Simulation summary

* CoAl thermal ALD on Al/Co-terminated CoAl(110) using CoH(PF₃)₄ followed by Al(CH₃CH(CH₂)CH₃)3, doses: 10 Pa for 2 s then 100 Pa for 10 s, with 5 s purges: a mean-field microkinetic model on r2SCAN+rVV10//rev-vdW-DF2 (worse than guessing on published processes) (remark: this model missed its lab check; growth from the precursor alone may be false; the slab's lower magnetic state isn't used; no growth of CoAl, with solid AlF3 favoured; that may be false, as this functional puts deposition too far uphill; not yet steady) net Al GPC at 300 °C 0.00 atoms/nm², net Co GPC at 300 °C 0.0073 atoms/nm², net Al GPC at 400 °C -0.0060 atoms/nm², net Co GPC at 400 °C 0.023 atoms/nm²
* thermal ALD of Al3Ti on Al-terminated Al3Ti(110) from Ti(CH3)Cl3, then Al(C2H5)3, doses: 10 Pa for 2 s then 100 Pa for 10 s, with 5 s purges: a mean-field microkinetic model on r2SCAN+rVV10//rev-vdW-DF2 (worse than guessing on published processes) (remark: this model missed its lab check; the model has no sink for the precursor's carbon, so any that stays limits growth; saturation is unsure, as dense layers rebuild the surface; growth, with solid C favoured; the co-reactant alone keeps depositing its own metal) net Al GPC at 400 °C 6.5 atoms/nm², net Ti GPC at 400 °C 1.6 atoms/nm²
* thermal ALD of RuAl on Al-terminated RuAl(100) from Ru(chd)(CO)3, then Al(N(CH3)2)3, then H2, doses: 10 Pa for 2 s then 100 Pa for 10 s then 100 Pa for 10 s, with 5 s purges, chd: 1,3-cyclohexadiene: a mean-field microkinetic model on optB88-vdW//rev-vdW-DF2 (worse than guessing on published processes) (remark: this model missed its lab check; growth from the precursor alone may be false; the model has no sink for the precursor's carbon, so any that stays limits growth; no growth of RuAl, with solid AlN favoured; that may be false, as this functional puts deposition too far uphill; the co-reactant alone keeps depositing its own metal; not yet steady) net Al GPC at 300 °C 0.031 atoms/nm², net Ru GPC at 300 °C 0.00 atoms/nm²
* thermal ALD of RhAl on Al/Rh-terminated RhAl(110) from Rh(C2H4)2Cp, then AlH3(N(CH3)3), doses: 10 Pa for 2 s then 100 Pa for 10 s, with 5 s purges: a mean-field microkinetic model on optB88-vdW//rev-vdW-DF2 (worse than guessing on published processes) (remark: this model missed its lab check; the model has no sink for the precursor's carbon, so any that stays limits growth; the cycles deposit an excess of the co-reactant's metal, with solid C favoured; the co-reactant alone keeps depositing its own metal) net Al GPC at 100 °C 120 atoms/nm², net Rh GPC at 100 °C 0.025 atoms/nm², net Al GPC at 200 °C 65000 atoms/nm², net Rh GPC at 200 °C 0.068 atoms/nm², net Al GPC at 300 °C 3.9e+06 atoms/nm², net Rh GPC at 300 °C 0.040 atoms/nm²
* thermal ALD of TiAl on Al-terminated γ-TiAl(110) from TiCl4, then AlH3(N(CH3)3), doses: 10 Pa for 2 s then 100 Pa for 10 s, with 5 s purges: a mean-field microkinetic model on rev-vdW-DF2 (worse than guessing on published processes) (remark: this model missed its lab check; some by-products' volatility is assumed; saturation is unsure, as dense layers rebuild the surface; no growth of TiAl, with solid TiH2 favoured; that may be false, as this functional puts deposition too far uphill; not yet steady) net Al GPC at 100 °C 0.0087 atoms/nm², net Ti GPC at 100 °C 0.00 atoms/nm²
* thermal ALD of NiAl on Al/Ni-terminated NiAl(110) from Ni(CH2CHCH2)Cp, then AlH(CH3)2, doses: 10 Pa for 2 s then 100 Pa for 10 s, with 5 s purges: a mean-field microkinetic model on r2SCAN+rVV10//rev-vdW-DF2 (worse than guessing on published processes) (remark: this model missed its lab check; the model has no sink for the precursor's carbon, so any that stays limits growth; saturation is unsure, as dense layers rebuild the surface; the cycles deposit an excess of the co-reactant's metal, with solid C favoured; the co-reactant alone keeps depositing its own metal) net Al GPC at 400 °C 36 atoms/nm², net Ni GPC at 400 °C 0.00 atoms/nm²
* Al₃Ta thermal ALD with alternating TaI₅ and Al(CH₃)₃ pulses, TaI₅ first, on Al-terminated Al₃Ta(110), doses: 10 Pa for 2 s then 100 Pa for 10 s, with 5 s purges: a mean-field microkinetic model on optB88-vdW//rev-vdW-DF2 (worse than guessing on published processes) (remark: this model missed its lab check; growth from the precursor alone may be false; saturation is unsure, as dense layers rebuild the surface; no growth of Al3Ta, with solid TaC favoured; that may be false, as this functional puts deposition too far uphill; not yet steady; a gap in growth may be false, as a full layer can jam in the model) net Al GPC at 300 °C 0.00 atoms/nm², net Ta GPC at 300 °C 0.0067 atoms/nm²
* thermal ALD of Al3Sc on Al/Sc-terminated Al3Sc(111) from Sc(Me-amd)3, then Al(CH3)3, then H2, doses: 10 Pa for 2 s then 100 Pa for 10 s then 100 Pa for 10 s, with 5 s purges, Me-amd: N,N'-dimethylacetamidinate: a mean-field microkinetic model on rev-vdW-DF2 (worse than guessing on published processes) (remark: this model missed its lab check; the precursor already loosens a ligand as it lands; the model has no sink for the precursor's carbon, so any that stays limits growth; saturation is unsure, as dense layers rebuild the surface; the cycles deposit an excess of the co-reactant's metal, with solid AlN favoured; the co-reactant alone keeps depositing its own metal) net Al GPC at 400 °C 4.1 atoms/nm², net Sc GPC at 400 °C 0.0097 atoms/nm²